Randomly distributed substitutional Re on Al sites in Al [Fm$\bar{3}$m, No. 225] (c = 2.9/100 per lattice site) was studied in PBEsol, where its density of states at the Fermi level equals 0.39 states/(eV atom).